Q: What does DFT-LDA give for the (11-20) surface of Ga4BP5 [R3m] (5.6 Å film) (remark: doubtful: it includes the strain energy of another functional's geometry)?
A: The surface formation energy is 0.91 J m-2.

Task: estimate the r2SCAN meta-GGA result for the (001) surface of CaCu2In [Pmma] (21.5 Å film).
Answer: mean nearest-neighbour (NN) spacing 2.653 Å, geometric slab thickness excluding atomic radii 19.25 Å and shortest nearest-neighbor distance 2.501 Å

Task: estimate the r2SCAN meta-GGA result for Bi on the Y site (Bi<sub>Y</sub>) in scheelite-type YVO<sub>4</sub> (1/4 substitution).
Answer: energy of substitution 7.03 eV

Q: What does DFT-LDA give for AgGaTeSe [I212121]?
A: The calculated bandgap energy is 0.00 eV.

Q: What does DFT (PBEsol) give for Ta2NbW3Mo6 [Immm]?
A: The ΔH<sub>f</sub> is -0.13 eV atom⁻¹.

Q: What does DFT (PBEsol) give for Pb<sub>5</sub>Se<sub>3</sub>Te<sub>2</sub>(010) [Immm] (film thickness 12.5 Å)?
A: The EA is 3.72 eV.

Task: estimate the r2SCAN+D3(BJ) result for Ca on the Rb site (Ca<sub>Rb</sub>) (next to 3 Cu, 4 K, 4 Rb and 3 Sb) in Rb<sub>3</sub>K<sub>2</sub>CuSb<sub>2</sub> [R-3m] (1/12 substitution).
Answer: energy of substitution 0.63 eV

Q: What does r2SCAN+D3(BJ) give for the (11-20) surface of Mg3TiRh4 [R-3m] (8.7 Å film)?
A: The density of electronic states g(E) within roughly 0.2 eV on either side of the Fermi level is 0.496 states/eV per atom.

Task: estimate the HSE06 hybrid DFT result for Fe<sub>3</sub>O<sub>4</sub> [Fd-3m].
Answer: density of electronic states g(E) within roughly 0.4 eV on either side of the Fermi level 0.009 states/eV per atom and maximum site-projected spin moment 3.370 Bohr magnetons
In the lab, it shows an ordered moment of 4 μB (powder, for Fe, 298 K, A (tetrahedral) site, room temperature uncertain).

Q: What does SOGGA give for Ti<sub>4</sub>AgAu<sub>3</sub>Zn<sub>8</sub> [I4/mmm]?
A: The density of electronic states g(E) within roughly 0.4 eV on either side of the Fermi level is 0.867 states/eV per atom.

Q: What does DFT-LDA give for CdHgZn3Se5 [Imm2] (remark: doubtful: it includes the strain energy of another functional's geometry)?
A: The ΔH<sub>f</sub> is -0.52 eV atom⁻¹.

Q: What does rev-vdW-DF2 give for Ca<sub>3</sub>Ag<sub>2</sub>Zn(100) [Cmmm] (film thickness 10.2 Å) (remark: doubtful)?
A: The density of electronic states g(E) within roughly 0.2 eV on either side of the Fermi level is 0.818 states/eV per atom.

Task: estimate the r2SCAN meta-GGA result for ScPdP(10-10) [P-62m] (film thickness 22.6 Å).
Answer: density of electronic states g(E) within roughly 0.2 eV on either side of the Fermi level 0.363 states/eV per atom

Q: What does r2SCAN meta-GGA give for a neutral Br monovacancy (V<sub>Br</sub>) in a sheet of H<sub>3</sub>OBr (cell size N<sub>atoms</sub> = 35) (remark: doubtful)?
A: The EA is 2.78 eV.

Task: estimate the HSE06 hybrid DFT result for Y<sub>4</sub>PdZn<sub>2</sub>Al(10-10) [R-3m] (film thickness 7.2 Å).
Answer: vacuum work function 3.22 eV

Task: estimate the r2SCAN meta-GGA result for CoAu2Cu3Sn6 [P3m1].
Answer: density of electronic states g(E) within roughly 0.4 eV on either side of the Fermi level 0.412 states/eV per atom

Task: estimate the TASK result for a neutral Na vacancy (site 2 of 2) in Na3InCl6 [P-31c] (40-atom cell).
Answer: net spin magnetic moment per cell 1 Bohr magnetons and maximum site-projected spin moment 0.073 Bohr magnetons

Q: What does EV93 give for UTi2O6 [C2/m]?
A: The maximum site-projected spin moment is 1.790 Bohr magnetons.

Q: What does DFT-LDA give for a sheet of Cu2Sb2Se5 [C2/m] (2 layers)?
A: The vacuum work function is 5.63 eV.

Task: estimate the HSE06 hybrid DFT result for Ru<sub>3</sub>Ga<sub>2</sub>Al(100) [Cmmm] (film thickness 6.3 Å).
Answer: density of electronic states g(E) within roughly 0.2 eV on either side of the Fermi level 0.568 states/eV per atom

Q: What does r2SCAN meta-GGA give for the (100) surface of Zr4NiCu [I422] (13.1 Å film)?
A: The vacuum work function is 3.11 eV.

Q: What does optB88-vdW give for TaW<sub>4</sub>Si<sub>10</sub> [I4/mmm]?
A: The density of electronic states g(E) within roughly 0.4 eV on either side of the Fermi level is 0.179 states/eV per atom.

Task: estimate the DFT (PBEsol) result for layered LiRhO<sub>2</sub>(11-20) (film thickness 9.1 Å).
Answer: surface formation energy 2.14 J m-2

Q: What does r2SCAN meta-GGA give for In on the Ga site (In<sub>Ga</sub>) (site 1 of 3) in FeGa [R-3m] (1/13 substitution)?
A: The a-axis lattice constant is 12.54 Å, the cell parameter along the c axis is 7.774 Å, the mean dopant–neighbour distance over the 12 closest atoms is 2.617 Å and the relative change in volume per atom is 2.194 %.

Q: What does HSE06 hybrid DFT give for Ca<sub>2</sub>Cr<sub>2</sub>O<sub>5</sub> [Cm] (remark: not the ground state)?
A: The a-axis lattice constant is 7.698 Å, the b-axis lattice constant is 14.89 Å and the cell parameter along the c axis is 5.356 Å.

Task: estimate the MACE-MPA-0 (machine-learned potential) result for a neutral Sc monovacancy (V<sub>Sc</sub>) in Sc<sub>3</sub>Hf<sub>5</sub>N<sub>8</sub> [R-3m] (32-atom host supercell, chemical potentials taken from the elemental phases).
Answer: formation enthalpy 3.23 eV

Task: estimate the r2SCAN+D3(BJ)-ATM result for SrCaTi2F12 [R-3m].
Answer: calculated bandgap energy 4.94 eV

Task: estimate the DFT (PBEsol) result for Ca<sub>2</sub>Zn<sub>3</sub>Ge(110) [Pmc2<sub>1</sub>] (film thickness 11.4 Å).
Answer: density of electronic states g(E) within roughly 0.2 eV on either side of the Fermi level 0.470 states/eV per atom

Q: What does DFT-LDA give for the (110) surface of MgAgBi [F-43m] (11.7 Å film)?
A: The density of electronic states g(E) within roughly 0.2 eV on either side of the Fermi level is 0.227 states/eV per atom.

Q: What does r2SCAN meta-GGA give for W6CoNi3Al6 [P-6]?
A: The volume per atom is 14.4 A^3/atom.

Task: estimate the PET-OMat-S (machine-learned potential) result for Cd<sub>2</sub>HgSeTe<sub>2</sub> [P3m1].
Answer: elastic stiffness c44 12.06 GPa and isotropic Poisson ratio (VRH) 0.332

Task: estimate the r2SCAN meta-GGA result for Ta substituting for Zr in MgZrF6 [Fm-3m] (1 in 4).
Answer: net spin magnetic moment per cell 1 Bohr magnetons